DFT results

Q: What does PBEsol give for B2 ScAl?
A: The ratio of the largest to the smallest principal resistivity is 1.00, the intrinsic (phonon-limited) resistivity along the easy transport direction at 300 K is 15.51 μΩ-cm and the square-wire resistivity ρ (w = 8 nm, T = 300 K) is 38.7 μΩ-cm.

Task: estimate the PBEsol result for hexagonal Hf2GeP (P63/mmc, no. 194).
Answer: ratio of the largest to the smallest principal resistivity 1.37, intrinsic (phonon-limited) resistivity along the easy transport direction at 300 K 47.66 μΩ-cm, square-wire resistivity ρ (w = 8 nm, T = 300 K) 59.4 μΩ-cm, Drude scattering time τ at 300 K 6.1 fs, PBEsol plasma energy 3.72 eV and phonon contribution to the electrical resistivity at 77 K (Ziman formula) 9.92 μΩ-cm

Task: estimate the PBEsol result for orthorhombic ScIrH (Pmma, no. 51).
Answer: ratio of the largest to the smallest principal resistivity 2.18, intrinsic (phonon-limited) resistivity along the easy transport direction at 300 K 7.78 μΩ-cm and square-wire resistivity ρ (w = 8 nm, T = 300 K) 16.8 μΩ-cm

Q: What does PBEsol give for cubic LiIrGa2 (Fm-3m, no. 225)?
A: The ratio of the largest to the smallest principal resistivity is 1.00, the intrinsic (phonon-limited) resistivity along the easy transport direction at 300 K is 16.85 μΩ-cm and the square-wire resistivity ρ (w = 8 nm, T = 300 K) is 27.7 μΩ-cm.

Task: estimate the PBEsol result for ε-TiO.
Answer: ratio of the largest to the smallest principal resistivity 1.00, intrinsic (phonon-limited) resistivity along the easy transport direction at 300 K 23.67 μΩ-cm, square-wire resistivity ρ (w = 8 nm, T = 300 K) 56.3 μΩ-cm, Drude scattering time τ at 300 K 48.8 fs, PBEsol plasma energy 2.06 eV and phonon contribution to the electrical resistivity at 77 K (Ziman formula) 1.47 μΩ-cm

Q: What does PBEsol give for tetragonal Pd5AgP (P4/mmm, no. 123)?
A: The ratio of the largest to the smallest principal resistivity is 1.32, the intrinsic (phonon-limited) resistivity along the easy transport direction at 300 K is 8.64 μΩ-cm and the square-wire resistivity ρ (w = 8 nm, T = 300 K) is 22.1 μΩ-cm.

Task: estimate the PBEsol result for B2 PdAl.
Answer: ratio of the largest to the smallest principal resistivity 1.00, intrinsic (phonon-limited) resistivity along the easy transport direction at 300 K 7.93 μΩ-cm, square-wire resistivity ρ (w = 8 nm, T = 300 K) 19.3 μΩ-cm, Drude scattering time τ at 300 K 9.4 fs, PBEsol plasma energy 8.11 eV and phonon contribution to the electrical resistivity at 77 K (Ziman formula) 1.50 μΩ-cm

Task: estimate the PBEsol result for trigonal HfNb3Ga2C2 (P3m1, no. 156).
Answer: ratio of the largest to the smallest principal resistivity 1.75, intrinsic (phonon-limited) resistivity along the easy transport direction at 300 K 24.91 μΩ-cm, square-wire resistivity ρ (w = 8 nm, T = 300 K) 40.2 μΩ-cm, Drude scattering time τ at 300 K 14.4 fs, PBEsol plasma energy 3.42 eV and phonon contribution to the electrical resistivity at 77 K (Ziman formula) 3.85 μΩ-cm

Task: estimate the PBEsol result for hexagonal IrZn (P-6m2, no. 187).
Answer: ratio of the largest to the smallest principal resistivity 3.23, intrinsic (phonon-limited) resistivity along the easy transport direction at 300 K 4.77 μΩ-cm and square-wire resistivity ρ (w = 8 nm, T = 300 K) 9.0 μΩ-cm

Task: estimate the PBEsol result for tetragonal TiH2.
Answer: ratio of the largest to the smallest principal resistivity 1.10, intrinsic (phonon-limited) resistivity along the easy transport direction at 300 K 21.11 μΩ-cm and square-wire resistivity ρ (w = 8 nm, T = 300 K) 37.5 μΩ-cm

Q: What does PBEsol give for Pa2GaSb3 (P-4m2)?
A: The ratio of the largest to the smallest principal resistivity is 1.20, the intrinsic (phonon-limited) resistivity along the easy transport direction at 300 K is 36.95 μΩ-cm, the square-wire resistivity ρ (w = 8 nm, T = 300 K) is 69.3 μΩ-cm, the Drude scattering time τ at 300 K is 40.0 fs, the PBEsol plasma energy is 1.77 eV and the phonon contribution to the electrical resistivity at 77 K (Ziman formula) is 7.42 μΩ-cm.